compound & symmetry & case & method & remark & result \\
\hline
a-InGaZnO$_4$ cooled at a rate of 3 × 10¹² K/s & - & O atom (bonded to 3 In and 1 Ga; 2.74 Å from the defect) at interstitial H (charge +1; as a hydroxyl; nearest metals Ga at 2.3 Å, In at 2.5 Å, In at 2.8 Å, In at 3.1 Å and Zn at 3.2 Å) & r2SCAN & such values missed their lab check; a learned potential made the glass & C_Q (e²qQ/h) of ¹⁷O -1.74 MHz; asymmetry η$_Q$ of the quadrupole coupling tensor 0.80 \\
Se vacancy with added F near the interface of amorphous HfO2 on monolayer WSe2 & - & 1.6 Å from interface 1 in monolayer WSe$_2$ & HSE06+D3(BJ) & one site in one model; includes a wider rearrangement of the stack; its depth differs with its charge; not checked against measurements & binding energy (positive if bound) relative to interstitial F 1.8 Å into the amorphous HfO2 (Fermi level at mid-gap of monolayer WSe2) 0.82 eV; binding energy (positive if bound) relative to interstitial F 1.8 Å into the amorphous HfO2 (Fermi level at the CBM of monolayer WSe2) 0.62 eV \\
Ru & P6$_3$/mmc, no. 194 & silver impurity atom on the (0001) facet, (01$\bar{1}$9) vicinal, no reconstruction, terraces averaging 10.5 Å in width separated by alternating A- and B-type steps, for the close-packed A-step with a square microfacet, coverage of one Ag per 8.1 Å of step & PBEsol & not checked against measurements & E$_{terrace}$ − E$_{step}$ (total energies at the most stable site of each kind, positive if the step is preferred) 0.50 eV; change in step formation energy per unit length when Ag moves from a terrace site to a step site -62 meV/Å; log10 of the step-to-terrace site occupancy ratio (most stable site of each, dilute Boltzmann estimate at 25 °C) 8.4; log10 of the step-to-terrace site occupancy ratio (most stable site of each, dilute Boltzmann estimate at 200 °C) 5.3; log10 of the step-to-terrace site occupancy ratio (most stable site of each, dilute Boltzmann estimate at 400 °C) 3.7 \\
the gas-phase dissociation SiCl3(OCH2CF3) → SiCl2(OCH2CF3) + Cl & - & - & ωB97M-V//ωB97X-D3(BJ) & not checked against measurements & bond strength (BDE, 0 K) 4.85 eV \\
an O vacancy in a stack of orthorhombic Hf0.5Zr0.5O2 between TiN(111) electrodes with 5.6 more O per nm² & - & 1.5 Å from the electrode's outer plane at interface 1, at a site bonded to 2 Hf + 3 Ti, 6.3×10¹³ per cm² & PBEsol & one site in one model; the defect moves or rebonds away from this site; the oxide holds a little charge at the Fermi level; only its sign was checked against measurements & electron barrier shift (positive for an increase in effective work function) 0.09 eV \\
gas-phase reaction CH3CH(CH3)CHC(CH3)CH3 → Hdmpd + H2 & - & Hdmpd: 2,4-dimethyl-1,3-pentadiene & ωB97M-V//PBE0-D3(BJ) & not checked against measurements & Δ$_r$H(298 K) 118.5 kJ/mol \\
Σ3 (112)[1-10] symmetric tilt grain boundary in L12 Al3Sc & - & - & PBEsol & not checked against measurements; the cut leaves faces that lie above the crystal's plain ones & W$_{sep}$ (work of separation) 2.61 J/m2 \\
an extra Cd atom in hydrogenated amorphous silicon carbonitride (SiCN:H) with 39% H & - & charge 0, mean over cells' lowest sites & r²SCAN+rVV10 on r²SCAN geometries & not checked against measurements; the glass is a bond-switching model & solution energy with bulk cadmium as the reference state 0.88 eV; E$_{sol}$ (ref. free Cd atom) -0.46 eV \\
HCHO adsorption on Si(100)-2×1 with a single Cl on each atom of every dimer & - & coverage 0.85 per nm², reacted: its O on 1 Si, its C on 1 Si, inserted into a surface bond, and in the surface 1 Si-Si bond opened & HSE06-D3//r²SCAN+rVV10 & not checked against measurements; other products may be lower & reactive adsorption energy from the gas (negative if exothermic) -1.25 eV \\
InAs (F-43m) with Be replacing 3.7% of the In atoms (6.6×10²⁰ cm⁻³) & - & periodic doping, neutral charge state, lattice vectors held at pristine r2SCAN+rVV10 values, SOC off & r2SCAN & not checked against measurements & shift of the valence band maximum on doping, referenced to the host atomic cores 0.028 eV; band-unfolding weight of the VBM state 98 %; Be contribution to the valence band maximum 0.3 %; doping-induced conduction band edge shift (aligned at the host cores) 0.076 eV; CBM spectral weight 99 %; CBM weight on Be 1.1 % \\
Si2N2O & Cmc21 & N on O's site next to O on N's site, charge 0, C1 symmetry, atom: the defect's N, with 2 Si as neighbours & r2SCAN & - & on-site force constant along the stiffest axis (all other atoms fixed) 76.2 eV/Å²; second-largest eigenvalue of the single-atom Hessian (all other atoms frozen) 10.2 eV/Å²; on-site IFC (softest axis, other atoms fixed) 4.77 eV/Å² \\
gaseous Se(OEt)2 & - & name: diethoxoselenium & CCSD(T)//ωB97X-D3(BJ) & not checked against measurements & vertical IP 8.50 eV; adiabatic IE 8.08 eV; AEA 0.75 eV; vertical detachment energy of the anion 2.63 eV \\
O-site N in amorphous In-Ga mixed oxide ([In]:[Ga] = 1:5) & - & site: O, original bonds: O–Ga 1.84 Å, O–Ga 1.84 Å, O–Ga 1.92 Å & HSE06 & a learned potential made the glass; not checked against measurements, and a related check on crystals missed; a single hole may be bound too weakly; one site in one model; includes a lasting rearrangement of the glass & effective Hubbard correlation energy U of the defect -0.31 eV \\
gas-phase EI fragmentation Al(GeH$_3$)Cl$_2$ + e⁻ → [Al(GeH$_3$)Cl]⁺ + Cl + 2e⁻ & - & - & B2GP-PLYP-D3(BJ)//ωB97X-D3(BJ) & not checked against measurements & thermochemical threshold E$_{th}$(0 K) 11.67 eV \\
oxygen vacancy in amorphous indium–gallium–zinc oxide (In:Ga:Zn atomic ratio 10:1:1) & - & realization no. 4 of the 177-atom cell, electron chemical potential at the CBM, atomic reference ½O$_2$ & r2SCAN & a learned potential made the glass; not checked against measurements; the neutral vacancy may ionise in a larger cell & ΔE$_f$ of the most stable configuration among the sites, q = 0 2.48 eV \\
tetragonal P42/nmc Hf$_{0.5}$Zr$_{0.5}$O$_2$ with Sm substituting 6.25% of the cation sites and charge-compensating vacancies on 1.56% of the O sites & - & cell and ions relaxed to zero stress, single Hf$_{15}$Zr$_{15}$Sm$_2$O$_{63}$ SQS cell & r2SCAN & not checked against measurements; the tetragonal cell is distorted, and is tetragonal only on average & direction-averaged optical permittivity 4.84 \\
asymmetric 26.5° grain boundary (7 -12 4)/(-13 -6 2) (Σ19) in fluorite CoSi2 & - & - & LAK + Landauer transport & the same calculation in r2SCAN missed its lab check on pure metals' clean boundaries; a form of nearly equal energy has another resistance & resistance–area product (RA) 1.94 fΩ m²; mean electron reflection probability for incidence from the (7 $\bar{1}$2 4) grain 61.1 %; mean electron reflection probability for incidence from the ($\bar{1}$3 $\bar{6}$ 2) grain 60.7 %; ballistic Landauer conductance per unit area 0.3140 ×10¹⁵ S/m² \\
Si$_{27}$C$_{18}$O$_{45}$H$_{54}$ model of organosilicate glass (SiCOH) with a methyl-to-silicon ratio of 2:3 & - & reaction Si-CH3 + H2 → Si-H + CH4 of one molecule with one Si-CH3 bond, 1.84 Å bond selected for a low-energy activated complex, first shell of 3 O and 1 C for the attacked Si, 3 H and 1 Si for the leaving C, Si–C–neighbor angles 110°, 111°, 112° & PBE0-D3(BJ) on r²SCAN+rVV10 geometries & barely checked against measurements; the glass is a bond-switching model; other bonds change too; probably about 0.2 eV too low, to judge by coupled cluster on molecules & transition-state energy relative to the gas-phase molecule and pristine glass 2.92 eV; barrier height from the molecule's lowest-energy configuration adjacent to the bond 3.05 eV \\
N + I⁺ dissociation channel of gas-phase NI⁺ & - & - & ωB97M-V//ωB97X-D3(BJ) & not checked against measurements; spin-contaminated & dissociation energy at 0 K 2.05 eV \\
substitutional Sn atom occupying the Nb site at the (11$\bar{2}$0) wall between 180° domains in R3c LiNbO$_3$ & - & Y-wall, charge state -1, defect site (0.5, 0.5, 0.5) in rhombohedral coordinates of the non-polar reference structure, 82 Å² wall area per defect & PBEsol on r²SCAN+rVV10 geometries & not checked against measurements; uncorrected for its images' field, which can attract the wall & easier-direction activation barrier for a domain-wall step across the defect 0.113 eV; ΔE‡ of the domain-wall step through the defect, harder direction 0.113 eV; overall migration barrier of the domain wall past the defect in the easier direction 0.309 eV; overall DW propagation barrier across the defect site (harder direction) 0.310 eV \\
the gas-phase dissociative electron attachment e⁻ + Al(AsH3) → Al⁻ + AsH3 & - & - & PBE0-D3(BJ)//ωB97X-D3(BJ) & not checked against measurements & thermochemical threshold E$_{th}$(0 K) -0.16 eV \\
baddeleyite (ZrO$_2$) & - & native Zr interstitial, charge +2, atom: Zr with 7 O at 2.06 to 2.28 Å, 4.3 Å from the defect & r2SCAN & - & Zr Bader charge q (ground state) 2.67 e; defect-induced change in the Bader charge on zirconium 0.01 e \\
Hf$_{0.5}$Zr$_{0.5}$O$_2$ (polar orthorhombic Pca2₁) doped with Al on 6.25% of the cation sublattice and charge-balanced by vacancies on 1.56% of O sites & - & on a (001) polar-phase template at -2% epitaxial strain, in its own energetically favored orientation, one Hf$_{15}$Zr$_{15}$Al$_2$O$_{63}$ quasirandom configuration & r2SCAN & not checked against measurements & computed energy band gap (counting any defect levels) 4.06 eV \\
non-crystalline Ga-Zn oxide of metal composition Ga:Zn = 1:2 & - & Zn atom (bonded to 4 O; 3.04 Å from the defect) at an O vacancy holding one H (charge +1; as H on metal; the missing O was bonded to 1 Ga and 3 Zn; nearest metals Ga at 1.8 Å, Zn at 1.9 Å, Zn at 2.4 Å, Zn at 3.0 Å and Zn at 3.2 Å) & r2SCAN & not checked against measurements; a learned potential made the glass; without the cell's charged background, about 0.2 eV higher per unit of positive charge; with the core hole its sign may differ & Zn 1s binding energy shift in the initial-state approximation, relative to the Zn mean in the pristine film 0.32 eV; initial-state contribution to the Zn 1s binding energy shift, referenced to the same atom with no defect present 0.05 eV \\